Simulation summary

RPBE-D3//r2SCAN+rVV10 run on HfCl4 on α-cristobalite SiO2(101) with 4.9 single silanols per nm², intact molecule, surface coverage 0.61 nm^-2 (remark: the same calculation in r2SCAN+rVV10 missed its lab check) finished: adsorption energy (negative if bound) = -0.65 eV
HSE06-D3//r2SCAN+rVV10 run on GeH4 adsorbed on Si(100)-(2×1), with one Cl on each dimer atom, coverage 0.85 per nm², intact (remark: not checked against measurements) finished: adsorption energy (negative if bound) = -0.18 eV
ωB97M-V//r2SCAN+rVV10 run on GaMe2(OiPr) adsorbed on hydroxylated α-Al2O3(0001), with 15.3 bridging OH per nm², intact molecule, surface coverage 0.73 nm^-2 (remark: not checked against measurements; counts from the monomer, though the vapour can be largely dimers) finished: adsorption energy (negative if bound) = -1.80 eV
HSE06-D3//r2SCAN+rVV10 run on AlEt3 adsorbed on hydroxylated monoclinic HfO2(-111), with 2.3 terminal OH and 2.3 bridging OH per nm², intact molecule, surface coverage 0.76 nm^-2 (remark: not checked against measurements; counts from the monomer, though the vapour can be largely dimers; a bond of the surface opens) finished: adsorption energy (negative if bound) = -2.37 eV